crystal; symmetry; system; theory; remark; result; experimental value
Ti2ReB2; P4/mbm; W substituting for Re, 1 in 6; DFT-PBEsol; -; ΔE_sub 0.91 eV; -
ordered In0.6Ga0.4P0.6As0.4; R3m, #160; -; PET-OMat-S (machine-learned potential); without LO-TO splitting; highest-frequency Γ mode without LO–TO splitting 347 1/cm; -
ordered Sb2Se1.5Te1.5; -; S-on-Se substitution (S_Se) (6-fold site) in a sheet, 1/6 substitution; DFT (LDA); -; electron affinity (EA) 4.84 eV; -
GeBi2Sb2Te7; P3m1, #156; neutral antisite Ge on the Bi sublattice (Ge_Bi) (site 1 of 2), 36-atom cell, μ_i = μ_i(pure element); DFT (LDA); doubtful: it includes the strain energy of another functional's geometry; E_form 0.94 eV; -
ordered Zr0.5Ti0.5O2; P2/c, #13; neutral vacant Zr site (Va_Zr), supercell of 36 atoms; DFT-PBE; -; "net spin magnetization integrated over the cell 0.000 μB; maximum local spin moment 0.000 μB"; -
Sr2Si(010) surface; Pnma, #62; 5.1 Å thick layer; DFT-PBEsol; -; computed energy band gap 0.00 eV; -
2H-Au(0001) surface; -; 7.3 Å thick layer; DFT-PBEsol; doubtful: the k-mesh, or the interpolation on it, may be too coarse; electron work function 5.33 eV; Au (Fm-3m): work function 5.31 eV (photoelectric)
Heusler GaMnCo2(110) surface; Fm-3m, #225; 4.0 Å thick layer; DFT-PBE; -; electron work function 4.34 eV; -
ZnHg2Te3(010) surface; Imm2, #44; 6.9 Å thick layer; DFT-HSE06; -; computed energy band gap 1.71 eV; -
ordered Mg0.5Zn0.5Te(11-20) surface; P3m1, #156; 11.2 Å thick layer; PBE0@PBE; -; computed lowest direct band-gap energy E_dir 3.463 eV; -
ordered AlP0.75As0.25; Pm, #6; neutral antisite Al on the P sublattice (Al_P) (site 1 of 3), 32-atom cell, μ_i = μ_i(pure element); DFT-PBEsol; -; E_form 4.34 eV; -
willemite-II Si3N4; I-43d; neutral N vacancy, 28-atom cell; LAK; -; "net spin magnetization integrated over the cell 0.999 μB; maximum local spin moment 0.109 μB"; -
NbTiB2; Amm2, #38; Mg-on-Ti substitution (Mg_Ti), 1/7 substitution; MACE-MPA-0 (machine-learned potential); -; ΔE_sub 2.53 eV; -
Bi2Pt(100) surface; I4/mmm, #139; 8.5 Å thick layer; DFT-PBEsol; -; surface energy per unit area 0.69 J/m^2; -
α-AlF3; -; Ga-on-Al substitution (Ga_Al), 1/8 substitution; MACE-MPA-0 (machine-learned potential); -; ΔE_sub 3.75 eV; -
CoNiAl2; Pmc21; (010) surface, 4.9 Å film; revPBE; -; near-Fermi-level density of states (DOS, window half-width ≈ 0.2 eV) 0.470 states/eV per atom; -